Relaxed structures from a DFT study of the reaction O-Zr(C5H5)(NMe2)2* + O3 → O-Zr(C5H5)(NMe2)(NMeCH2-OOOH)* (oxidant's insertion; following O-H* + ZrCp(NMe2)3 → O-Zr(C5H5)(NMe2)2* + HNMe2; the grafted Zr is bonded to two O of the surface) on hydroxylated monoclinic ZrO2(-111), with 4.5 bridging OH per nm²

They can include metastable forms and reference structures, such as a clean host or a free molecule. Learned potentials proposed many of the starting structures, and made any amorphous part.

A slab (C9H28N2O81Zr37), relaxed in r2SCAN+rVV10 with the first 45 atoms held:
157
Lattice="11.9703 0 0 -4.9808 11.1149 0 0 0 27.5" pbc="T T F"
H 0.136 2.003 6.001
H 6.455 5.707 6.001
H 0.808 9.414 6
H 7.439 2.71 6.131
H 1.79 6.416 6.131
H -3.862 10.115 6.135
O -0.314 2.757 6.399
O 6.005 6.461 6.4
O 0.357 10.167 6.4
O 7.946 3.331 6.665
O 2.297 7.037 6.664
O -3.355 10.739 6.665
O 10.665 0.424 7.316
O 5.014 4.129 7.315
O -0.636 7.834 7.316
O 4.15 0.677 7.63
O 8.146 0.699 7.563
Zr 9.684 2.355 7.648
O -1.501 4.382 7.631
O 2.496 4.404 7.561
Zr 4.033 6.059 7.648
O -3.154 8.109 7.562
O 4.819 8.087 7.63
Zr -1.617 9.764 7.648
Zr 3.741 2.632 8.046
Zr -1.91 6.337 8.046
Zr 4.411 10.042 8.046
Zr 6.226 0.108 8.101
Zr 0.575 3.813 8.1
Zr 6.894 7.518 8.101
O 1.75 2.014 8.175
O 8.07 5.719 8.178
O 2.42 9.424 8.178
Zr 0.501 0.4 8.405
Zr 6.821 4.106 8.405
Zr 1.17 7.811 8.405
O 5.89 2.14 8.743
O 0.24 5.845 8.743
O 6.559 9.55 8.743
O -0.659 2.231 9.026
O 5.661 5.936 9.027
O 0.01 9.641 9.027
O 8.57 3.07 9.241
O 2.919 6.775 9.241
O -2.731 10.48 9.24
O 3.779 3.009 9.975
O -1.866 6.686 10.002
O 4.476 10.415 9.989
O 6.678 0.179 10.298
O 1.011 3.905 10.321
O 7.368 7.583 10.339
O 0.244 0.309 10.546
O 6.567 4.022 10.537
O 0.917 7.73 10.542
Zr 5.548 2.027 10.832
Zr -0.111 5.748 10.862
Zr 6.252 9.431 10.858
O 4.93 7.88 11.029
O 4.243 0.47 11.056
O -1.403 4.156 11.107
Zr -0.274 2.33 11.171
Zr 6.043 6.032 11.167
Zr 2.976 7.274 11.249
Zr 0.395 9.741 11.153
Zr 8.616 3.518 11.284
Zr -2.689 10.95 11.267
O 9.748 1.714 11.412
O 4.076 5.456 11.386
O -1.566 9.134 11.389
Zr 8.431 0.15 11.564
Zr 2.762 3.888 11.563
Zr -2.858 7.563 11.628
O 1.774 1.876 11.882
O 8.104 5.513 11.943
O 2.478 9.295 11.882
O 7.287 1.975 12.056
O 1.645 5.724 12.112
O -3.992 9.397 12.135
O 4.548 2.999 12.378
O 5.253 10.327 12.447
O -1.084 6.619 12.468
O -0.263 2.711 13.242
O 6.06 6.462 13.19
O 0.474 10.169 13.154
O 3.321 7.384 13.397
O -2.359 11.078 13.418
O 8.933 3.487 13.555
O 8.185 0.08 13.685
O 2.41 3.767 13.656
O -3.227 7.428 13.7
Zr 1.529 1.755 14.037
Zr 2.168 9.196 14.025
Zr 7.792 5.443 14.054
Zr 7.622 1.989 14.348
Zr 4.543 3.284 14.324
Zr 2.127 5.812 14.309
O 0.285 0.143 14.429
O 5.665 1.441 14.379
O 0.944 7.599 14.37
Zr -3.508 9.441 14.427
Zr 5.301 10.638 14.399
O 6.574 3.839 14.502
Zr -1.079 6.99 14.456
O -1.422 8.972 14.618
Zr -0.675 11.006 14.699
Zr -1.237 3.611 14.822
O 4.147 5.243 14.767
Zr 4.957 7.249 14.78
O 6.434 8.873 14.751
O 0.19 5.191 14.855
O -2.343 5.39 15.013
O 3.313 1.836 15.107
O 3.97 9.2 15.132
O 9.862 1.522 15.265
O 1.079 10.148 15.737
O 0.513 2.635 15.759
O 6.663 6.304 15.751
O 3.023 6.851 16.052
O -2.473 10.694 16.052
H 1.591 10.883 16.122
H 1.085 3.265 16.207
H 7.271 6.938 16.18
O 7.518 1.564 16.359
H 2.542 7.603 16.417
O -3.496 8.184 16.399
H -2.266 10.053 16.739
O -1.388 7.39 16.801
H 0.713 0.006 16.934
H 7.926 4.164 16.98
N 9.961 3.547 17.219
H 9.082 5.475 17.211
Zr 9.202 1.474 17.269
O -2.41 8.068 17.27
H 6.48 8.863 17.336
H 4.692 8.944 17.447
N 5.684 10.784 17.409
C 8.834 4.457 17.512
H -0.5 4.987 17.608
C -0.031 0.26 17.71
H -0.082 1.352 17.699
C 5.627 9.392 17.776
H -0.051 3.324 18.028
C -0.873 4.037 18.013
H 6.373 0.527 18.623
H 8.616 4.466 18.586
H -4.616 11.023 18.669
H 5.723 9.295 18.866
C 7.331 0.791 19.041
H -1.173 4.231 19.05
H 3.414 9.971 19.058
C 3.429 11.035 19.232
H 7.137 2.979 19.332
C 7.745 2.09 19.398
C 9.507 0.682 19.739
C 9.09 2.022 19.833
H 10.464 0.295 20.05
H 9.682 2.844 20.204

A slab (C9H28N2O81Zr37), relaxed in r2SCAN+rVV10 with the first 45 atoms held:
157
Lattice="11.9703 0 0 -4.9808 11.1149 0 0 0 27.5" pbc="T T F"
H 0.136 2.003 6.001
H 6.455 5.707 6.001
H 0.808 9.414 6
H 7.439 2.71 6.131
H 1.79 6.416 6.131
H -3.862 10.115 6.135
O -0.314 2.757 6.399
O 6.005 6.461 6.4
O 0.357 10.167 6.4
O 7.946 3.331 6.665
O 2.297 7.037 6.664
O -3.355 10.739 6.665
O 10.665 0.424 7.316
O 5.014 4.129 7.315
O -0.636 7.834 7.316
O 4.15 0.677 7.63
O 8.146 0.699 7.563
Zr 9.684 2.355 7.648
O -1.501 4.382 7.631
O 2.496 4.404 7.561
Zr 4.033 6.059 7.648
O -3.154 8.109 7.562
O 4.819 8.087 7.63
Zr -1.617 9.764 7.648
Zr 3.741 2.632 8.046
Zr -1.91 6.337 8.046
Zr 4.411 10.042 8.046
Zr 6.226 0.108 8.101
Zr 0.575 3.813 8.1
Zr 6.894 7.518 8.101
O 1.75 2.014 8.175
O 8.07 5.719 8.178
O 2.42 9.424 8.178
Zr 0.501 0.4 8.405
Zr 6.821 4.106 8.405
Zr 1.17 7.811 8.405
O 5.89 2.14 8.743
O 0.24 5.845 8.743
O 6.559 9.55 8.743
O -0.659 2.231 9.026
O 5.661 5.936 9.027
O 0.01 9.641 9.027
O 8.57 3.07 9.241
O 2.919 6.775 9.241
O -2.731 10.48 9.24
O 3.784 3.006 9.976
O -1.867 6.7 10.004
O 4.476 10.418 10
O 6.69 0.183 10.308
O 1.012 3.905 10.306
O 7.363 7.594 10.352
O 0.246 0.305 10.543
O 6.566 4.017 10.54
O 0.918 7.734 10.548
Zr 5.558 2.02 10.838
Zr -0.121 5.75 10.864
Zr 6.235 9.445 10.894
O 4.245 0.471 11.05
O 4.924 7.879 11.042
Zr -0.269 2.323 11.116
O -1.407 4.16 11.079
Zr 6.043 6.039 11.163
Zr 0.405 9.75 11.152
Zr 8.609 3.526 11.277
Zr 2.972 7.27 11.251
Zr -2.682 10.94 11.265
O 9.753 1.725 11.405
O 4.072 5.452 11.377
O -1.559 9.13 11.392
Zr 8.469 0.145 11.608
Zr 2.766 3.887 11.553
Zr -2.863 7.566 11.641
O 1.774 1.878 11.864
O 8.092 5.533 11.933
O 2.487 9.299 11.897
O 7.289 1.965 12.086
O 1.632 5.708 12.103
O -3.985 9.399 12.158
O 4.549 2.999 12.388
O -1.111 6.582 12.495
O 5.266 10.337 12.494
O 0.473 10.18 13.149
O -0.245 2.74 13.172
O 6.047 6.443 13.196
O 3.295 7.345 13.387
O -2.364 11.104 13.405
O 8.912 3.531 13.477
O 2.402 3.756 13.656
O -3.237 7.412 13.73
O 8.233 0.109 13.753
Zr 1.541 1.759 14.006
Zr 2.147 9.181 14.02
Zr 7.788 5.453 14.054
Zr 4.539 3.276 14.336
Zr 2.111 5.808 14.301
O 5.652 1.448 14.387
Zr 7.615 2.012 14.36
O 0.913 7.598 14.354
O 0.27 0.188 14.487
Zr -1.11 6.995 14.488
Zr -3.519 9.467 14.456
O 6.579 3.843 14.562
O -1.452 8.983 14.585
Zr 5.285 10.621 14.55
Zr -1.234 3.611 14.653
O 6.424 8.877 14.733
Zr -0.675 10.988 14.72
O 4.137 5.231 14.776
Zr 4.941 7.23 14.779
O 0.173 5.205 14.858
O 3.289 1.84 15.148
O -2.37 5.34 15.092
O 3.946 9.127 15.074
O 9.767 1.845 15.379
O 0.476 2.693 15.734
O 1.083 10.127 15.719
O 6.663 6.315 15.759
H 1.021 3.406 16.082
O 2.974 6.821 16.05
O -2.388 10.636 16.056
H 1.591 10.876 16.094
H 7.252 6.977 16.175
H 2.253 0.347 16.414
O 7.426 1.392 16.354
H 2.486 7.57 16.412
O -3.509 8.21 16.4
O -1.425 7.4 16.796
H -0.168 1.164 16.998
N 5.328 10.758 17.009
H 5.936 8.755 17.247
H -4.534 10.649 17.218
H 7.748 4.32 17.346
H 9.041 5.54 17.334
O -2.437 8.112 17.256
Zr 9.042 1.426 17.352
H 4.19 9.029 17.436
C 11.588 0.203 17.476
H -0.627 4.84 17.498
C 5.175 9.444 17.637
N 9.686 3.605 17.757
C 8.675 4.635 17.825
C -0.999 4.08 18.202
H -0.278 3.266 18.268
H 11.612 0.313 18.572
H 6.167 0.59 18.652
H 5.326 9.498 18.723
H 8.474 4.883 18.876
C 7.117 0.85 19.092
H -1.088 4.589 19.17
H 3.154 10 19.226
H 6.974 3.046 19.285
C 7.555 2.144 19.396
C 3.191 11.068 19.36
C 9.267 0.695 19.865
C 8.89 2.052 19.891
H 10.207 0.291 20.206
H 9.48 2.864 20.287

A slab (C9H28N2O81Zr37), relaxed in r2SCAN+rVV10 with the first 45 atoms held:
157
Lattice="11.9703 0 0 -4.9808 11.1149 0 0 0 27.5" pbc="T T F"
H 0.136 2.003 6.001
H 6.455 5.707 6.001
H 0.808 9.414 6
H 7.439 2.71 6.131
H 1.79 6.416 6.131
H -3.862 10.115 6.135
O -0.314 2.757 6.399
O 6.005 6.461 6.4
O 0.357 10.167 6.4
O 7.946 3.331 6.665
O 2.297 7.037 6.664
O -3.355 10.739 6.665
O 10.665 0.424 7.316
O 5.014 4.129 7.315
O -0.636 7.834 7.316
O 4.15 0.677 7.63
O 8.146 0.699 7.563
Zr 9.684 2.355 7.648
O -1.501 4.382 7.631
O 2.496 4.404 7.561
Zr 4.033 6.059 7.648
O -3.154 8.109 7.562
O 4.819 8.087 7.63
Zr -1.617 9.764 7.648
Zr 3.741 2.632 8.046
Zr -1.91 6.337 8.046
Zr 4.411 10.042 8.046
Zr 6.226 0.108 8.101
Zr 0.575 3.813 8.1
Zr 6.894 7.518 8.101
O 1.75 2.014 8.175
O 8.07 5.719 8.178
O 2.42 9.424 8.178
Zr 0.501 0.4 8.405
Zr 6.821 4.106 8.405
Zr 1.17 7.811 8.405
O 5.89 2.14 8.743
O 0.24 5.845 8.743
O 6.559 9.55 8.743
O -0.659 2.231 9.026
O 5.661 5.936 9.027
O 0.01 9.641 9.027
O 8.57 3.07 9.241
O 2.919 6.775 9.241
O -2.731 10.48 9.24
O 3.784 3.006 9.976
O -1.867 6.7 10.004
O 4.476 10.419 10
O 6.69 0.184 10.308
O 1.012 3.905 10.305
O 7.363 7.594 10.352
O 0.246 0.305 10.543
O 6.566 4.017 10.54
O 0.919 7.734 10.548
Zr 5.558 2.02 10.838
Zr -0.121 5.75 10.864
Zr 6.235 9.445 10.894
O 4.245 0.471 11.049
O 4.924 7.879 11.042
Zr -0.269 2.323 11.116
O -1.408 4.16 11.079
Zr 6.043 6.039 11.162
Zr 0.405 9.751 11.152
Zr 8.609 3.526 11.278
Zr 2.971 7.27 11.251
Zr -2.682 10.94 11.265
O 9.753 1.725 11.405
O 4.072 5.452 11.377
O -1.559 9.131 11.392
Zr 8.469 0.145 11.608
Zr 2.766 3.887 11.553
Zr -2.863 7.566 11.641
O 1.774 1.878 11.864
O 8.092 5.533 11.933
O 2.487 9.3 11.897
O 7.289 1.965 12.086
O 1.632 5.708 12.103
O -3.985 9.399 12.157
O 4.549 2.999 12.388
O -1.112 6.582 12.495
O 5.266 10.336 12.494
O 0.473 10.182 13.149
O -0.245 2.741 13.172
O 6.047 6.444 13.196
O 3.295 7.344 13.387
O -2.364 11.105 13.405
O 8.913 3.531 13.477
O 2.403 3.757 13.656
O -3.237 7.413 13.73
O 8.234 0.109 13.754
Zr 1.542 1.759 14.005
Zr 2.147 9.181 14.021
Zr 7.788 5.453 14.054
Zr 4.539 3.276 14.336
Zr 2.11 5.808 14.302
O 5.653 1.449 14.389
Zr 7.615 2.013 14.362
O 0.912 7.598 14.352
O 0.27 0.189 14.485
Zr -1.11 6.996 14.488
Zr -3.519 9.467 14.456
Zr 5.285 10.619 14.55
O 6.579 3.843 14.561
O -1.451 8.984 14.584
Zr -1.233 3.612 14.653
O 6.425 8.877 14.734
Zr -0.675 10.989 14.72
O 4.138 5.231 14.777
Zr 4.941 7.229 14.778
O 0.174 5.206 14.86
O 3.289 1.84 15.148
O -2.37 5.341 15.091
O 3.946 9.126 15.073
O 9.767 1.85 15.382
O 0.477 2.692 15.733
O 1.083 10.127 15.719
O 6.663 6.315 15.759
H 1.024 3.403 16.083
O 2.969 6.82 16.051
O -2.391 10.636 16.055
H 1.591 10.875 16.096
H 7.251 6.976 16.175
H 2.247 0.345 16.415
O 7.426 1.393 16.356
H 2.48 7.568 16.413
O -3.507 8.209 16.4
O -1.423 7.399 16.796
H -0.152 1.146 16.99
N 5.326 10.759 17.009
H 5.915 8.751 17.248
H -4.539 10.624 17.223
H 9.059 5.544 17.327
O -2.435 8.112 17.256
Zr 9.044 1.431 17.352
H 7.759 4.332 17.358
H 4.173 9.04 17.436
C 11.592 0.191 17.474
H -0.61 4.836 17.495
C 5.161 9.447 17.638
N 9.696 3.608 17.756
C 8.692 4.644 17.827
C -0.984 4.076 18.198
H -0.268 3.258 18.26
H 11.616 0.31 18.569
H 6.16 0.635 18.664
H 5.313 9.499 18.724
H 8.503 4.899 18.879
C 7.116 0.878 19.101
H -1.069 4.582 19.167
H 3.121 10.011 19.217
H 7.009 3.075 19.307
C 7.576 2.163 19.408
C 3.177 11.078 19.357
C 9.267 0.684 19.86
C 8.912 2.047 19.896
H 10.202 0.263 20.193
H 9.519 2.847 20.291

A slab (C9H28N2O81Zr37), relaxed in r2SCAN+rVV10 with the first 45 atoms held:
157
Lattice="11.9703 0 0 -4.9808 11.1149 0 0 0 27.5" pbc="T T F"
H 0.136 2.003 6.001
H 6.455 5.707 6.001
H 0.808 9.414 6
H 7.439 2.71 6.131
H 1.79 6.416 6.131
H -3.862 10.115 6.135
O -0.314 2.757 6.399
O 6.005 6.461 6.4
O 0.357 10.167 6.4
O 7.946 3.331 6.665
O 2.297 7.037 6.664
O -3.355 10.739 6.665
O 10.665 0.424 7.316
O 5.014 4.129 7.315
O -0.636 7.834 7.316
O 4.15 0.677 7.63
O 8.146 0.699 7.563
Zr 9.684 2.355 7.648
O -1.501 4.382 7.631
O 2.496 4.404 7.561
Zr 4.033 6.059 7.648
O -3.154 8.109 7.562
O 4.819 8.087 7.63
Zr -1.617 9.764 7.648
Zr 3.741 2.632 8.046
Zr -1.91 6.337 8.046
Zr 4.411 10.042 8.046
Zr 6.226 0.108 8.101
Zr 0.575 3.813 8.1
Zr 6.894 7.518 8.101
O 1.75 2.014 8.175
O 8.07 5.719 8.178
O 2.42 9.424 8.178
Zr 0.501 0.4 8.405
Zr 6.821 4.106 8.405
Zr 1.17 7.811 8.405
O 5.89 2.14 8.743
O 0.24 5.845 8.743
O 6.559 9.55 8.743
O -0.659 2.231 9.026
O 5.661 5.936 9.027
O 0.01 9.641 9.027
O 8.57 3.07 9.241
O 2.919 6.775 9.241
O -2.731 10.48 9.24
O 3.791 3.011 9.973
O -1.864 6.69 9.994
O 4.471 10.424 9.998
O 6.686 0.177 10.312
O 1.018 3.904 10.306
O 7.357 7.594 10.342
O 0.244 0.313 10.546
O 6.569 4.023 10.54
O 0.915 7.729 10.543
Zr 5.566 2.025 10.838
Zr -0.095 5.733 10.841
Zr 6.212 9.457 10.888
O 4.251 0.467 11.042
O 4.92 7.877 11.029
O -1.404 4.164 11.082
Zr -0.275 2.337 11.172
Zr 6.041 6.036 11.166
Zr 0.396 9.745 11.158
Zr -2.677 10.959 11.243
Zr 8.617 3.523 11.286
Zr 2.97 7.269 11.255
O 9.754 1.725 11.428
O 4.082 5.452 11.384
O -1.575 9.128 11.384
Zr 8.457 0.148 11.607
Zr 2.776 3.886 11.554
Zr -2.877 7.561 11.593
O 1.789 1.88 11.849
O 8.106 5.528 11.93
O 2.468 9.295 11.895
O 7.301 1.977 12.066
O 1.639 5.705 12.102
O -3.992 9.408 12.13
O 4.552 2.982 12.386
O -1.091 6.619 12.439
O 5.239 10.315 12.495
O -0.237 2.766 13.222
O 6.077 6.482 13.198
O 0.416 10.118 13.176
O 3.312 7.338 13.383
O -2.319 11.066 13.387
O 8.939 3.557 13.557
O 8.173 0.081 13.728
O 2.438 3.756 13.652
O -3.233 7.442 13.685
Zr 1.537 1.77 13.979
Zr 2.17 9.18 14.017
Zr 7.812 5.445 14.051
O 0.263 0.177 14.31
Zr 4.547 3.251 14.34
Zr 2.136 5.793 14.318
O 0.94 7.59 14.349
Zr -3.546 9.485 14.294
O 5.651 1.417 14.405
Zr 7.636 2.009 14.378
Zr -1.062 6.972 14.374
O 6.568 3.852 14.477
Zr 5.262 10.686 14.55
Zr -0.682 10.961 14.748
O 4.166 5.229 14.773
Zr 4.959 7.236 14.778
O -1.5 8.902 14.8
O 6.508 8.897 14.84
Zr -1.237 3.613 14.851
O 0.192 5.206 14.858
O 3.984 9.127 15.037
O 3.29 1.791 15.141
O -2.333 5.449 15.067
O 9.825 1.636 15.23
O 0.554 2.601 15.692
O 1.105 10.122 15.735
O 6.703 6.308 15.769
O 3.013 6.83 16.041
O -2.54 10.597 16.053
H 1.605 10.859 16.13
O 7.5 1.605 16.346
H 1.099 3.1 16.306
H 7.207 6.957 16.273
H 2.084 0.33 16.35
H 2.537 7.573 16.429
H 0.018 0.77 16.681
H 7.299 10.137 16.992
N 5.308 10.732 17.053
H 8.352 4.636 17.196
N 10.183 3.547 17.256
H 5.618 8.66 17.287
C 6.695 11.011 17.258
Zr 9.146 1.538 17.365
H -2.183 5.63 17.444
H 3.939 9.188 17.476
H 0.115 4.414 17.688
C 9.327 4.666 17.686
C 4.971 9.454 17.689
H -2.654 10.155 17.8
H -0.014 2.682 18.084
C -0.556 3.628 18.065
H 6.173 1.177 18.611
O -0.011 0.175 18.657
O 1.418 0.393 18.735
H 9.171 4.638 18.769
H 5.124 9.475 18.77
O -2.906 10.242 18.752
C 7.155 1.261 19.048
H -0.788 3.89 19.101
H 2.848 10.269 19.138
C 8.045 0.2 19.289
H 7.379 3.449 19.288
C 7.806 2.462 19.375
C 9.246 0.741 19.815
C 9.099 2.138 19.866
H 10.12 0.19 20.12
H 9.83 2.833 20.25

A slab (C9H28N2O81Zr37), relaxed in r2SCAN+rVV10 with the first 45 atoms held:
157
Lattice="11.9703 0 0 -4.9808 11.1149 0 0 0 27.5" pbc="T T F"
H 0.136 2.003 6.001
H 6.455 5.707 6.001
H 0.808 9.414 6
H 7.439 2.71 6.131
H 1.79 6.416 6.131
H -3.862 10.115 6.135
O -0.314 2.757 6.399
O 6.005 6.461 6.4
O 0.357 10.167 6.4
O 7.946 3.331 6.665
O 2.297 7.037 6.664
O -3.355 10.739 6.665
O 10.665 0.424 7.316
O 5.014 4.129 7.315
O -0.636 7.834 7.316
O 4.15 0.677 7.63
O 8.146 0.699 7.563
Zr 9.684 2.355 7.648
O -1.501 4.382 7.631
O 2.496 4.404 7.561
Zr 4.033 6.059 7.648
O -3.154 8.109 7.562
O 4.819 8.087 7.63
Zr -1.617 9.764 7.648
Zr 3.741 2.632 8.046
Zr -1.91 6.337 8.046
Zr 4.411 10.042 8.046
Zr 6.226 0.108 8.101
Zr 0.575 3.813 8.1
Zr 6.894 7.518 8.101
O 1.75 2.014 8.175
O 8.07 5.719 8.178
O 2.42 9.424 8.178
Zr 0.501 0.4 8.405
Zr 6.821 4.106 8.405
Zr 1.17 7.811 8.405
O 5.89 2.14 8.743
O 0.24 5.845 8.743
O 6.559 9.55 8.743
O -0.659 2.231 9.026
O 5.661 5.936 9.027
O 0.01 9.641 9.027
O 8.57 3.07 9.241
O 2.919 6.775 9.241
O -2.731 10.48 9.24
O 3.79 3.009 9.974
O -1.864 6.689 9.994
O 4.471 10.423 9.998
O 6.685 0.177 10.312
O 1.018 3.903 10.307
O 7.357 7.594 10.343
O 0.245 0.314 10.546
O 6.569 4.022 10.54
O 0.915 7.729 10.543
Zr 5.566 2.025 10.838
Zr -0.094 5.733 10.84
Zr 6.211 9.458 10.888
O 4.251 0.467 11.043
O 4.92 7.876 11.03
O -1.404 4.164 11.082
Zr -0.275 2.337 11.173
Zr 6.041 6.036 11.167
Zr 0.396 9.745 11.157
Zr -2.677 10.959 11.244
Zr 8.616 3.523 11.286
Zr 2.971 7.268 11.254
O 9.753 1.725 11.426
O 4.082 5.451 11.382
O -1.576 9.129 11.383
Zr 8.456 0.148 11.607
Zr 2.776 3.884 11.556
Zr -2.876 7.559 11.592
O 1.788 1.88 11.853
O 8.105 5.527 11.93
O 2.468 9.295 11.893
O 7.301 1.977 12.067
O 1.639 5.704 12.102
O -3.992 9.41 12.132
O 4.553 2.983 12.387
O -1.091 6.618 12.438
O 5.242 10.319 12.493
O -0.239 2.763 13.224
O 6.075 6.477 13.2
O 0.416 10.116 13.175
O 3.312 7.337 13.382
O -2.322 11.066 13.39
O 8.936 3.557 13.557
O 8.17 0.079 13.725
O 2.436 3.755 13.655
O -3.234 7.44 13.683
Zr 1.535 1.77 13.984
Zr 2.17 9.179 14.016
Zr 7.811 5.444 14.052
O 0.266 0.181 14.333
Zr 4.547 3.249 14.342
Zr 2.137 5.794 14.317
O 0.94 7.588 14.348
Zr -3.544 9.484 14.289
O 5.65 1.415 14.404
Zr 7.635 2.006 14.383
Zr -1.061 6.97 14.373
O 6.568 3.849 14.484
Zr 5.263 10.686 14.549
Zr -0.679 10.958 14.748
Zr -1.242 3.611 14.849
O 4.166 5.228 14.773
Zr 4.96 7.237 14.781
O -1.501 8.9 14.792
O 6.508 8.899 14.829
O 0.193 5.203 14.858
O 3.984 9.126 15.034
O 3.288 1.79 15.144
O -2.332 5.45 15.065
O 9.819 1.636 15.222
O 0.554 2.61 15.704
O 1.106 10.121 15.733
O 6.702 6.31 15.768
O 3.015 6.831 16.04
O -2.522 10.587 16.066
H 1.607 10.859 16.127
O 7.498 1.581 16.349
H 1.099 3.167 16.265
H 7.204 6.94 16.296
H 2.116 0.328 16.356
H 2.54 7.575 16.429
H -4.619 10.324 16.801
H -0.062 0.938 16.856
N 5.32 10.729 17.041
H 8.293 4.549 17.164
H 5.695 8.662 17.238
N 10.17 3.539 17.251
C 6.703 11.063 17.273
Zr 9.15 1.514 17.361
H -2.289 5.606 17.421
H 4.003 9.144 17.467
H 0.064 4.491 17.674
C 9.261 4.624 17.665
C 5.032 9.434 17.657
H -2.633 10.04 17.816
H 0.005 2.766 18.101
C -0.578 3.686 18.063
H 6.216 1.027 18.652
H 9.093 4.597 18.746
H 5.21 9.449 18.736
O -4.846 11.104 18.652
O -2.765 10.075 18.794
O -4.154 9.851 18.937
C 7.201 1.163 19.07
H -0.825 3.958 19.093
H 2.994 10.207 19.172
C 8.143 0.148 19.31
H 7.324 3.362 19.286
C 7.798 2.398 19.377
C 9.326 0.751 19.812
C 9.11 2.14 19.854
H 10.232 0.243 20.098
H 9.811 2.872 20.221

A slab (C9H28N2O81Zr37), relaxed in r2SCAN+rVV10 with the first 45 atoms held:
157
Lattice="11.9703 0 0 -4.9808 11.1149 0 0 0 27.5" pbc="T T F"
H 0.136 2.003 6.001
H 6.455 5.707 6.001
H 0.808 9.414 6
H 7.439 2.71 6.131
H 1.79 6.416 6.131
H -3.862 10.115 6.135
O -0.314 2.757 6.399
O 6.005 6.461 6.4
O 0.357 10.167 6.4
O 7.946 3.331 6.665
O 2.297 7.037 6.664
O -3.355 10.739 6.665
O 10.665 0.424 7.316
O 5.014 4.129 7.315
O -0.636 7.834 7.316
O 4.15 0.677 7.63
O 8.146 0.699 7.563
Zr 9.684 2.355 7.648
O -1.501 4.382 7.631
O 2.496 4.404 7.561
Zr 4.033 6.059 7.648
O -3.154 8.109 7.562
O 4.819 8.087 7.63
Zr -1.617 9.764 7.648
Zr 3.741 2.632 8.046
Zr -1.91 6.337 8.046
Zr 4.411 10.042 8.046
Zr 6.226 0.108 8.101
Zr 0.575 3.813 8.1
Zr 6.894 7.518 8.101
O 1.75 2.014 8.175
O 8.07 5.719 8.178
O 2.42 9.424 8.178
Zr 0.501 0.4 8.405
Zr 6.821 4.106 8.405
Zr 1.17 7.811 8.405
O 5.89 2.14 8.743
O 0.24 5.845 8.743
O 6.559 9.55 8.743
O -0.659 2.231 9.026
O 5.661 5.936 9.027
O 0.01 9.641 9.027
O 8.57 3.07 9.241
O 2.919 6.775 9.241
O -2.731 10.48 9.24
O 3.788 3.008 9.977
O -1.866 6.686 9.993
O 4.471 10.426 9.997
O 6.686 0.179 10.311
O 1.019 3.9 10.308
O 7.358 7.592 10.344
O 0.246 0.318 10.546
O 6.568 4.02 10.54
O 0.916 7.728 10.544
Zr 5.566 2.024 10.84
Zr -0.093 5.73 10.836
Zr 6.212 9.459 10.889
O 4.25 0.469 11.039
O 4.921 7.876 11.028
O -1.403 4.162 11.093
Zr -0.273 2.337 11.178
Zr 6.041 6.033 11.163
Zr 0.396 9.748 11.158
Zr -2.678 10.961 11.244
Zr 8.615 3.516 11.285
Zr 2.972 7.268 11.252
O 9.754 1.726 11.426
O 4.081 5.448 11.381
O -1.575 9.131 11.382
Zr 8.457 0.151 11.608
Zr 2.778 3.879 11.562
Zr -2.877 7.565 11.594
O 1.787 1.881 11.867
O 8.107 5.52 11.933
O 2.471 9.297 11.891
O 7.298 1.976 12.072
O 1.641 5.699 12.101
O -3.992 9.415 12.127
O 4.554 2.979 12.397
O -1.088 6.621 12.428
O 5.245 10.323 12.493
O -0.236 2.755 13.234
O 6.074 6.467 13.192
O 0.427 10.136 13.171
O 3.315 7.338 13.372
O -2.325 11.075 13.384
O 8.925 3.537 13.567
O 8.18 0.087 13.73
O 2.432 3.748 13.67
O -3.245 7.442 13.682
Zr 1.538 1.76 13.998
Zr 7.802 5.445 14.046
Zr 2.165 9.184 14.011
O 0.267 0.189 14.35
Zr 2.146 5.795 14.308
O 0.95 7.582 14.344
Zr -3.536 9.488 14.299
O 5.654 1.416 14.432
Zr 7.623 1.99 14.413
Zr 4.546 3.245 14.352
Zr -1.046 6.97 14.356
O 6.571 3.844 14.52
Zr 5.261 10.681 14.553
O -1.474 8.901 14.711
Zr -1.28 3.607 14.833
O 4.171 5.228 14.762
Zr 4.957 7.242 14.769
O 6.501 8.894 14.815
Zr -0.692 10.95 14.762
O 0.211 5.181 14.861
O -2.318 5.458 15.018
O 3.977 9.126 15.021
O 3.29 1.783 15.152
O 9.855 1.632 15.252
O 1.104 10.11 15.731
O 0.565 2.66 15.783
O 6.697 6.325 15.76
H 1.027 3.488 15.972
O 3.024 6.83 16.033
O -2.509 10.512 16.023
H 1.608 10.841 16.137
H 7.196 6.993 16.242
O 7.539 1.504 16.377
H 2.549 7.572 16.423
H 2.148 0.128 16.562
H 0.204 0.364 16.627
H 7.924 4.199 16.972
N 5.325 10.665 17.032
H 9.057 5.546 17.111
H 7.208 9.758 17.081
N 9.987 3.641 17.186
H 5.379 8.564 17.229
H 1.111 2.041 17.265
C 6.739 10.731 17.273
Zr 9.197 1.52 17.389
C 8.843 4.534 17.461
H 3.782 9.284 17.465
H -0.59 5.196 17.555
C 4.841 9.428 17.653
H 0.003 3.58 17.971
C -0.874 4.215 17.964
O 1.412 1.769 18.173
H 8.659 4.597 18.535
O -4.818 11.007 18.614
H 5.027 9.412 18.731
H 6.243 1.063 18.763
O 0.18 1.327 18.751
H -1.17 4.381 19.006
C 7.241 1.186 19.152
H 3.001 10.224 19.253
C 8.176 0.162 19.369
H 7.374 3.371 19.402
C 7.857 2.41 19.455
C 9.38 0.751 19.835
C 9.184 2.144 19.883
H 10.283 0.229 20.107
H 9.91 2.869 20.217
